Computed values

Q: What does r2SCAN give for rhombohedral Mg₃Ga₂S₆ (No. 146)?
A: The CBM effective mass is 0.40 m₀.

Task: estimate the r2SCAN result for monoclinic YNi₃Cu₉ (No. 12).
Answer: ħω_p 4.19 eV, square root of the mean-square Fermi velocity 4.36 ×10⁵ m/s, interconnect figure of merit ρλ 12.9 ×10⁻¹⁶ Ω m², lowest Drude plasma frequency 4.08 eV, ω_p,max 4.39 eV and electrical resistivity times electron mean free path (ρ·λ) for transport along the best axis 11.8 ×10⁻¹⁶ Ω m²

Task: estimate the r2SCAN result for rhombohedral Ta₂PtC (No. 166).
Answer: C11 364 GPa, C12 212 GPa, C13 201 GPa, C33 471 GPa, C44 107 GPa and C14 49.5 GPa

Q: What does r2SCAN give for monoclinic Y₂O₂(CO₃) (No. 15)?
A: The mean Bader effective charge Q_B of Y is 2.26 e, the mean Bader effective charge Q_B of C is 2.41 e and the mean Bader effective charge Q_B of O is -1.39 e.

Task: estimate the r2SCAN result for BaRh2Cu (R3m).
Answer: barium 5p occupation number per atom 6.0, normalized first moment of the occupied Ba 5p projected density of states about E_F -13.54 eV, rhodium 4d occupation number per atom 8.4, normalized first moment of the occupied Rh 4d projected density of states about E_F -2.42 eV, copper 3d occupation number per atom 9.7 and normalized first moment of the occupied Cu 3d projected density of states about E_F -2.73 eV

Q: What does r2SCAN+rVV10 give for tetragonal Ba₂RhCuN (No. 123)?
A: The L* (CIELAB colour) is 75, the a* (CIELAB colour) is 0.00, the b* value is 0.00 and the C* value in CIELAB color space is 0.00.

Task: estimate the r2SCAN+rVV10 result for monoclinic PtF₅ (No. 15).
Answer: C11 40.2 GPa, C12 11.3 GPa, C13 25.0 GPa, C22 39.0 GPa, C23 14.5 GPa and C33 121 GPa

Task: estimate the r2SCAN result for orthorhombic V₂Al₅Ge₅ (No. 63).
Answer: σ_abs/V for a small spherical nanoparticle in water at λ = 400–700 nm 8.3 μm²/μm³ and σ_abs/V for a small spherical nanoparticle in water at λ = 700–1350 nm 3.6 μm²/μm³

Q: What does r2SCAN give for tetragonal TiTaRhIr (No. 119)?
A: The net spin moment is 0.00 μ_B/atom.

Task: estimate the r2SCAN result for CoRh4Ga5 (P4/mmm).
Answer: Co 3d PDOS at E_F (states/eV/Co atom) 0.48, Rh 4d PDOS at E_F (states/eV/Rh atom) 0.31, Ga 4s PDOS at E_F (states/eV/Ga atom) 0.042 and Ga 4p PDOS at E_F (states/eV/Ga atom) 0.12

Q: What does r2SCAN+rVV10 give for Rb6MgBr8 (Fm-3m)?
A: The ΔE(VB1–VB2) is 0.00 eV.

Task: estimate the r2SCAN+rVV10 result for orthorhombic CrSeI (No. 63).
Answer: electric field gradient (EFG) V_zz at iodine nuclei -32.4 ×10²¹ V/m², I-site field-gradient asymmetry parameter 0.03, magnitude of C_Q(I) 539 MHz and highest NQR transition frequency for I 162 MHz